Calculated properties

## sodium trifluorostannate (P6$_{3}$mc)
r2SCAN results
density: 3.73 g/cm³
energy above competing phases: 44 meV/atom
cohesive energy: 4.01 eV/atom

## I$_{6}$IrTl (R-3m)
rev-vdW-DF2 results
magnetic moment: 0.00 μB/atom

## ordered Hg$_{0.5}$Cd$_{0.5}$I$_{2}$ (P-4m2)
HSE06 results
computed least direct gap: 2.44 eV
computed band gap with spin-orbit coupling: 2.10 eV

## CuScTe2 (Fd-3m)
HSE06 results
density: 5.34 g/cm³

## calcium bromide (R-3m)
r2SCAN+rVV10 results
computed band gap: 4.89 eV

## HHfZr (Cmme)
r2SCAN results
formation energy: -0.28 eV/atom

## Ag$_{2}$Ca$_{2}$I (R-3m)
r2SCAN+rVV10, from the optical spectrum results
plasma energy of the free electrons: 3.61 eV

## As$_{3}$Pt$_{4}$Sr$_{2}$ (I-4m2)
r2SCAN results
density: 10.53 g/cm³
energy above competing phases: 24 meV/atom
cohesive energy: 4.79 eV/atom
states at Fermi level: 0.51 per eV per atom

## B$_{2}$O$_{6}$W (Cm)
HSE06 results
computed band gap: 4.55 eV

## delafossite AgAlO2 (R-3m)
r2SCAN results
computed least direct gap: 3.37 eV

## AlB$_{2}$BiO$_{6}$ (R-3)
r2SCAN results
magnetic moment: 0.00 μB/atom

## ThTc3C (Pm-3m), wavelength: 633, thickness: 10
PBEsol, from the optical spectrum results
plasma energy of the free electrons: 5.78 eV

## AuNaSb (P6$_{3}$/mmc)
r2SCAN results
remark: the magnetic order is undecided
largest atomic moment: 0.16 μB
magnetisation: 0.07 T
size of the spin polarisation at Fermi level: 33 %
lead of parallel spins over the best other order: 2 meV per magnetic atom

## Al$_{2}$O$_{6}$ThYb (Pmn2$_{1}$)
r2SCAN results
density: 8.75 g/cm³
energy above competing phases: 42 meV/atom
cohesive energy: 6.74 eV/atom

## CuNbTe$_{4}$Tl$_{2}$ (C2)
r2SCAN+rVV10 results
remark: without LO-TO splitting
highest zone-center phonon: 265 cm-1

## SnTaS2 (P63/mmc)
r2SCAN results
plasmonic quality −ε1/ε2 at 633 nm: 0.21
reflectance at 633 nm: 49 %